DFT results

At the PBE level, the neutral arsenic vacancy (V_As) (site 6 of 7) in Al6GaAs7 (No. 8) (42-atom simulation cell, with respect to the elemental phases) shows a defect formation energy of 4.0 eV. According to PBEsol, the neutral silicon vacancy (V_Si) (3-fold site) in GeSiC (No. 156) (24-atom simulation cell, with respect to the elemental phases) (remark: doubtful) has a defect formation energy of -1.3 eV.